Simulation summary

Calculations on a defect pair of substitutional C and an interstitial O atom in Si-I (net charge 0 e) with r²SCAN (remark: such values missed their lab check; one k-point can split like atoms by about 0.3 eV; the frozen core may make Si's shifts 10 to 20% too large) yield an initial-state Si 2p binding-energy shift from the perfect crystal (one atom 1.1 Å from the defect's centre) of 0.83 eV, an initial-state Si 2p binding-energy shift from the perfect crystal (mean over 2 atoms 2.4 Å from the defect's centre) of 0.70 eV, an initial-state Si 2p binding-energy shift from the perfect crystal (one atom 2.9 Å from the defect's centre) of 0.32 eV, an initial-state Si 2p binding-energy shift from the perfect crystal (mean over 2 atoms 3.2 Å from the defect's centre, the lower in value of 2 sorts there) of -0.09 eV, an initial-state Si 2p binding-energy shift from the perfect crystal (one atom 3.2 Å from the defect's centre, the higher in value of 2 sorts there) of 0.51 eV and an initial-state Si 2p binding-energy shift from the perfect crystal (mean over 2 atoms 3.4 Å from the defect's centre) of 0.11 eV.